Calculated properties

Within LMBJ, I$_4$MnRb$_2$ (space group I4/mmm) is found to have a directionally averaged hole effective mass (harmonic mean) of 1.631 m_e and a maximum site-projected spin moment of 4.318 Bohr magnetons. Within MGGAC, AgAl3As2Te2 (space group P-4m2) is found to have a directionally averaged hole effective mass (harmonic mean) of 0.743 m_e.